Formula	Space group	Case	Theory	Result
TiMo7	Cmmm, no. 65	Nb-for-Ti substitution (Nb_{Ti}), 1/4 substitution	DFT (PBEsol)	density of states within about 0.4 eV of the Fermi level 0.540 states/eV per atom
CuPt-ordered InGaSb2	-	Sn-for-In substitution (Sn_{In}), 25% Sn substitution	DFT (PBEsol)	density of states within about 0.4 eV of the Fermi level 0.181 states/eV per atom
Si4GeSn3	P2, no. 3	-	r2SCAN meta-GGA	density of states within about 0.4 eV of the Fermi level 0.043 states/eV per atom
β-molybdenum digermanide	I4/mmm, no. 139	Pb-for-Mo substitution (Pb_{Mo}), (001)-oriented, in-plane biaxial strain of +1%, 1 of 9 sites doped	DFT (PBEsol)	density of states within about 0.4 eV of the Fermi level 0.326 states/eV per atom
Ta2NbWAl12	Pmmm	-	r2SCAN+SOC	density of states within about 0.4 eV of the Fermi level 0.213 states/eV per atom
ZrTiSi4	F222, no. 22	neutral Si monovacancy (V_{Si}) (next to 9 Si, 2 Ti and 3 Zr), 36 atoms per supercell	DFT (PBE)	density of states within about 0.4 eV of the Fermi level 0.439 states/eV per atom
TiSnSSe3	Pm	As substituting for Se (site 1 of 3), 16.7% As	rev-vdW-DF2	density of states within about 0.4 eV of the Fermi level 0.285 states/eV per atom
tantalum monoarsenide (TaAs)	P6_3/mmc, no. 194	-	DFT (PBEsol)	density of states within about 0.4 eV of the Fermi level 0.327 states/eV per atom
PtNiTe2	R3m	Fe substituting for Ni, under +1% of biaxial strain in the (0001) plane, 25% Fe	rev-vdW-DF2	density of states within about 0.4 eV of the Fermi level 0.628 states/eV per atom; spin polarisation near the Fermi level -15.02 %; net spin moment of the cell 2.256 μB; largest spin moment on one atom 2.334 μB
Hf3Zr	Pmm2, no. 25	neutral Hf monovacancy (V_{Hf}) (site 3 of 3), 32 atoms per supercell	DFT (PBEsol)	density of states within about 0.4 eV of the Fermi level 0.950 states/eV per atom
monoclinic barium bismuth oxide	C2/m, no. 12	N-for-O substitution (N_{O}) (3-fold site), 4.17% N substitution	PBE+D3	density of states within about 0.4 eV of the Fermi level 0.112 states/eV per atom
TaNb3N4	C2, no. 5	neutral Nb antisite on the Ta site (Nb_{Ta}), 32 atoms per supercell	DFT (PBEsol)	density of states within about 0.4 eV of the Fermi level 0.114 states/eV per atom